Computed values

Crystal; Space group; System; Method; Remark; Spin polarization near the Fermi level [%]; Total magnetization of the cell [μB]; Maximum site-projected spin moment [μB]
VW3Cr4; P4/mmm; Fe atom occupying a vanadium lattice site, 1 in every 4 substituted; r²SCAN; doubtful; -7.36; 5.148; 1.363